Calculated properties

| compound | space group | system | functional | remark | result |
|---|---|---|---|---|---|
| CuBa2Fe2N3 | C2/c | - | HSE | - | computed lowest direct bandgap 1.861 eV; largest atomic spin magnetic moment 3.226 μ_B |
| CsBrCl2 | P63/mmc | +3% biaxial strain in the (0001) plane, other dimensions held | TASK | doubtful | directionally averaged hole effective mass (harmonic mean) 3.293 m₀ |
| Mn2CrSnS6 | R3 | - | r²SCAN | - | V/N 19 A^3/atom |
| V2N | I4_1/amd | - | MACE-MPA-0 (machine-learned potential) | - | lowest ω_opt(Γ) (< 0 if imaginary) 95.73 cm^-1 |